Computed values

crystal & case & theory & remark & result \\
\hline
gaseous AlMe(dmae) & name: (2-dimethylaminoethoxo)(methyl)aluminium & G0W0@ωB97X-D3(BJ)//ωB97X-D3(BJ) & not checked against measurements & IE of occupied level 25, numbered from the top with degenerate levels merged 30.2 eV \\
gaseous Ru(cod)(CO)3 & name: tricarbonyl(1,5-cyclooctadiene)ruthenium & G0W0@ωB97X-D3(BJ)//ωB97X-D3(BJ) & not checked against measurements & IE of occupied level 25, numbered from the top with degenerate levels merged 18.6 eV; IE of occupied level 26, numbered from the top with degenerate levels merged 19.7 eV; IE of occupied level 27, numbered from the top with degenerate levels merged 21.6 eV; IE of occupied level 28, numbered from the top with degenerate levels merged 22.3 eV; IE of occupied level 29, numbered from the top with degenerate levels merged 24.5 eV; IE of occupied level 30, numbered from the top with degenerate levels merged 26.2 eV \\
gaseous Co(MeCp)(CO) & name: carbonyl(methylcyclopentadienyl)cobalt & G0W0@ωB97X-D3(BJ)//ωB97X-D3(BJ) & not checked against measurements & IE of occupied level 25, numbered from the top with degenerate levels merged 18.9 eV; IE of occupied level 26, numbered from the top with degenerate levels merged 21.3 eV; IE of occupied level 27, numbered from the top with degenerate levels merged 22.3 eV; IE of occupied level 28, numbered from the top with degenerate levels merged 23.8 eV; IE of occupied level 29, numbered from the top with degenerate levels merged 26.8 eV; IE of occupied level 30, numbered from the top with degenerate levels merged 34.6 eV \\
gaseous CrCp(CO)(NO) & name: carbonyl(cyclopentadienyl)(nitrosyl)chromium & G0W0@ωB97X-D3(BJ)//ωB97X-D3(BJ) & not checked against measurements; spin-contaminated & IE of occupied level 25, numbered from the top with degenerate levels merged 33.7 eV; IE of occupied level 26, numbered from the top with degenerate levels merged 34.6 eV; IE of occupied level 27, numbered from the top with degenerate levels merged 35.4 eV \\
gaseous Rh(acac)(cod) & name: (acetylacetonato)(1,5-cyclooctadiene)rhodium & G0W0@ωB97X-D3(BJ)//ωB97X-D3(BJ) & not checked against measurements & IE of occupied level 25, numbered from the top with degenerate levels merged 16.2 eV; IE of occupied level 26, numbered from the top with degenerate levels merged 16.4 eV; IE of occupied level 27, numbered from the top with degenerate levels merged 17.0 eV; IE of occupied level 28, numbered from the top with degenerate levels merged 17.3 eV; IE of occupied level 29, numbered from the top with degenerate levels merged 17.9 eV; IE of occupied level 30, numbered from the top with degenerate levels merged 19.0 eV \\
gaseous Ni(OH)(Me-amd) & name: (N,N'-dimethylacetamidinato)(hydroxo)nickel & G0W0@ωB97X-D3(BJ)//ωB97X-D3(BJ) & not checked against measurements & IE of occupied level 25, numbered from the top with degenerate levels merged 15.3 eV; IE of occupied level 26, numbered from the top with degenerate levels merged 15.5 eV; IE of occupied level 27, numbered from the top with degenerate levels merged 15.8 eV; IE of occupied level 28, numbered from the top with degenerate levels merged 15.8 eV; IE of occupied level 29, numbered from the top with degenerate levels merged 16.4 eV; IE of occupied level 30, numbered from the top with degenerate levels merged 16.5 eV \\